Calculated properties

r2SCAN+U run on tetragonal MnCl2 in P4_2/mnm, #136, element: Cl finished: field gradient Vzz at Cl = -9.82 10²¹ V/m², asymmetry η of the gradient at Cl = 0.39, quadrupole coupling of ³⁵Cl = 19.40 MHz, quadrupole resonance frequency of ³⁵Cl = 9.95 MHz